First-principles data

HfZrSnSe6 (P3m1, No. 156); DFT (LDA); computed HOMO-LUMO gap: 0.060 eV